{"compound": "pristine Ta-terminated θ-TaN (0001) surface", "system": "ordered monolayer of the thiol C10H5F17S (R-SH → RS* + ½ H2, R = 1H,1H,2H,2H-perfluorodecyl), 3.84 molecules per nm², 2 per cell", "method": "optB88-vdW on rev-vdW-DF2 geometries", "remark": "this kind of calculation missed its lab check; such changes were mostly too negative; noisy by about 0.05 eV", "work function shift ΔΦ on coating [eV]": -0.13}